Simulation summary

Formula & Case & Functional & Remark & log10 of the forward rate constant from the adsorbed state (s⁻¹) at 250 °C \\
\hline
amorphous Al$_2$O$_3$ surface with an OH density of 7.2 nm⁻² & reaction O-[C3H9Si]* + GaCl3 → O-GaCl2* + [C3H9Si]Cl at a full inhibitor layer of (dimethylamino)trimethylsilane (bound by SiMe3(NMe2) + H* → SiC3H9* + C2H7N; 2.7 per nm²), less one molecule per cell,, surface cell area 1.11 nm², p = 10 Pa & transition-state theory on optB88-vdW//r2SCAN+rVV10 & not checked against measurements; one patch of a glass that a learned potential made; the slab has a lower form; with estimated vibrations & -6.2 \\
amorphous SiO$_2$ surface with an OH density of 4.1 nm⁻² & reaction O-[C3H9Si]* + Ru(acac)3 → O-Ru(acac)2* + [C3H9Si]acac (Ru(acac)3 = tris(acetylacetonato)ruthenium) at a full inhibitor layer of (dimethylamino)trimethylsilane (bound by SiMe3(NMe2) + H* → SiC3H9* + C2H7N; 2.8 per nm²), less one molecule per cell,, surface cell area 1.45 nm², p = 10 Pa & transition-state theory on HSE06-D3(BJ)//r2SCAN+rVV10 & not checked against measurements; a higher saddle may lie on the way; crowded by its periodic images; one patch of a glass that a learned potential made; the slab has a lower form; with estimated vibrations & -25.8 \\
amorphous Si3N4 with 4.3 NH2 and 4.3 NH per nm² & reaction [C5H7O2]* + HfCp(OMe)3 → OMe* + [C5H7O2]Hf(C5H5)(OMe)2 (HfCp(OMe)3 = (cyclopentadienyl)trimethoxohafnium) at a full inhibitor layer of acetylacetone (enol) (bound by Hacac + NH2* → C5H7O2* + NH3; 3.4 per nm²), less one molecule per cell,, 1.16 nm² cell, gas at 10 Pa & transition-state theory on optB88-vdW//r2SCAN+rVV10 & not checked against measurements; an unconfirmed saddle; its edge-sharing tetrahedra may be unusually reactive; one patch of a glass that a learned potential made; the slab has a lower form; with estimated vibrations & -12.5 \\
bare Ru(0001) surface & reaction CoCp(CO)2 → Co(C5H5)(CO)* + CO* (CoCp(CO)2 = dicarbonyl(cyclopentadienyl)cobalt) at a full inhibitor layer of (dimethylamino)trimethylsilane (bound by SiMe3(NMe2) → SiC5H14N* + ½ H2; 1.9 per nm²), surface cell area 1.57 nm², p = 10 Pa & transition-state theory on rev-vdW-DF2//r2SCAN+rVV10 & not checked against measurements; from a constrained structure, not a true saddle; the inhibitors move aside, over an unknown barrier; the top may be a constrained point on the way into the layer; with estimated vibrations & 2.3 \\